Within PBEsol on r2SCAN+rVV10 geometries, a free-standing (001) film of 6 cation layers cut from θ (C2/m) Al2O3 (indexed on a 11.8 × 2.9 × 5.6 Å cell, 2×1 cell, with 2 NH3 taken up on each face per 34 Å² cell) (remark: not checked against measurements) is found to have a surface energy (mean of both faces, relative to the crystal and free NH3 at 0 K) of 0.38 J/m2, an E_rel (refs. bulk R-3c α phase and free NH3, 0 K) of 161.3 meV per cation, an energy of the crystal that it was cut from relative to the bulk α (corundum, R-3c) phase of 94.7 meV per cation and an energy of adsorption on the initially bare film, per NH3 (negative when energetically favoured) of -2.110 eV.
The reaction Si-OH + HF → Si-F + H2O of one molecule with one Si-OH bond in amorphous SiO2 with one OH group per six Si atoms (Si36O75H6 model) (at one 1.61 Å bond picked as typical, with the attacked Si bonded to 4 O, and the leaving O to 1 H and 1 Si at an angle of 127° to the bond) was studied in PBE0-D3(BJ) on r2SCAN+rVV10 geometries (remark: the glass is a bond-switching model; the highest of 2 saddles), where its calculated band gap E_g at Γ for the transition structure equals 8.02 eV.
Within PBEsol on HSE06 geometries, the O-vacancy pair (ON–VAl) in wurtzite AlN (#186) (charge -1, spin 1/2, about C1 symmetry, nucleus: N with 3 Al at 1.80 Å, 3.45 Å from the atom with the most spin) is found to have a ¹⁴N Fermi contact hyperfine constant of 5.44 MHz, a ¹⁴N anisotropic hyperfine constant b (A∥ = a + 2b) of 6.17 MHz, a C_Q(¹⁴N) of 0.58 MHz and a local spin population from Voronoi analysis of 0.136 electrons.
Within r2SCAN with spin–orbit coupling, 211 MAX phase Ta2AlC (remark: not checked against measurements) is found to have a squared Drude plasma frequency (ħω_p)² along a of 32.7 eV² and a squared Drude plasma frequency (ħω_p)² along c of 4.82 eV².
Within DD-r2SCAN, Cr on Si's site in alpha-quartz SiO2 (P3221) (net spin 2 μB at charge 0 and 3 μB at charge -1) (remark: such values missed their lab check) is found to have a ΔE_rel at q = 0, initial geometry q = -1 of 1.80 eV, a mean number of phonons emitted (Huang–Rhys factor) on relaxing in charge state 0 from the charge -1 geometry of 58, a ħΩ (charge 0, 0/-1 configuration coordinate) of 26 meV, a ΔE_rel at q = -1, initial geometry q = 0 of 1.82 eV, a mean number of phonons emitted (Huang–Rhys factor) on relaxing in charge state -1 from the charge 0 geometry of 55 and a ħΩ (charge -1, 0/-1 configuration coordinate) of 29 meV.
the reaction BHF* → BF* + H* on Mo(321) was studied in r2SCAN+rVV10//rev-vdW-DF2 (remark: not checked against measurements), where its ΔE_r (each adsorbed species calculated separately) equals -0.39 eV.
Mo self-diffusion along the coincidence interface of Mo(110) with bcc Ta(110) (matched at 9:8 surface cells, rotated by 19.5°, Ta strained by 1.1% and 1.1%) was studied in GGA-PBEsol (remark: the same calculation in r2SCAN missed its lab check; an idealized interface; metastable, as the host can rebuild around the defect; an atom of the conductor has entered the other material), where its activation energy for Mo vacancy migration along [-111] equals 2.63 eV and its activation energy for Mo vacancy migration along [1-12] equals 2.63 eV.
gaseous PCl5 (name: phosphorus pentachloride) was studied in CCSD(T)//ωB97X-D3(BJ) (remark: not checked against measurements), where its adiabatic ionisation energy (cation relaxes to weakly associated fragments) equals 9.08 eV, its electron affinity at the fixed neutral geometry equals 1.35 eV, its adiabatic electron affinity E_ea equals 2.73 eV and its negative-ion vertical detachment energy equals 3.73 eV.
H interstitial close to the Si(001)/Si3N4 interface (7.2 Å into the Si from interface 1, bonded to 2 Si at charge +1, bonded to 1 Si at charge -1) was studied in HISS (remark: one site in one model; the same calculation in HSE06 missed its lab check), where its effective Hubbard correlation energy U of the defect at charge 0 equals -0.21 eV.
wurtzite-type AlN with boron substituted on 16.7% of the cation sites ((0001) film at +2% biaxial strain, one quasi-random Al40B8N48 cell, uniform polarization reversal through the layered hexagonal structure) was studied in r2SCAN+rVV10, where its spontaneous polarization P_s (half the switched charge along c) equals 134.7 μC/cm2, its mean anion travel with respect to the cation sublattice equals 1.096 Å and its effective charge per anion over the polarization reversal path equals -3.01 e.
Within GGA-PBEsol, wurtzite-type AlN with antimony substituted on 33.3% of the cation sites (stress-free, one quasi-random Al32Sb16N48 cell, single domain) (remark: not checked against measurements; the gap is narrow, which makes responses unsure; functionals disagree widely) is found to have a piezoelectric stress coefficient e33 of 1.18 C/m2.
Within PBE0-D3(BJ), gaseous [SrI2]2 is found to have a dipole moment μ of 12.55 D, an E_HOMO of -6.45 eV, a calculated E_gap (HOMO-LUMO) of 4.14 eV, a zero-point vibrational correction of 6.6 kJ mol⁻¹, a molar entropy under standard conditions of pressure, 298 K of 498 J/(mol K) and a harmonic ν̃ of the most intense IR band of 152 1/cm.